{"compound": "Ce2H4Se", "space_group": "R-3m", "method": "DFT (r2SCAN)", "effective valence band density of states (300 K) [cm⁻³]": 4.8e+20, "VB1–VB2 splitting in the spin channel of the VBM [eV]": 0.00, "absolute VBM↑–VBM↓ separation [eV]": 1.45}
{"compound": "RbFeIO6", "space_group": "P312", "method": "DFT (r2SCAN)", "effective valence band density of states (300 K) [cm⁻³]": 3.6e+20, "VB1–VB2 splitting in the spin channel of the VBM [eV]": 1.67, "absolute VBM↑–VBM↓ separation [eV]": 1.06}
{"compound": "cubic GaMo4Se8", "method": "DFT (r2SCAN)", "effective valence band density of states (300 K) [cm⁻³]": 5.4e+20, "VB1–VB2 splitting in the spin channel of the VBM [eV]": 0.00, "absolute VBM↑–VBM↓ separation [eV]": 0.08}
{"compound": "CsV4S8", "space_group": "C2", "method": "DFT (r2SCAN)", "effective valence band density of states (300 K) [cm⁻³]": 2.6e+19, "VB1–VB2 splitting in the spin channel of the VBM [eV]": 0.11, "absolute VBM↑–VBM↓ separation [eV]": 0.08}